## low-density non-crystalline InGaZnO4 (mass density 5.53 g/cm³), O atom (bonded to 3 In and 1 Zn at 2.04 to 2.28 Å), undefected host, quenched structure no. 4
LAK on r²SCAN geometries results
remark: such values missed their lab check; a learned potential made the glass
quadrupole coupling C_Q of ¹⁷O: 3.34 MHz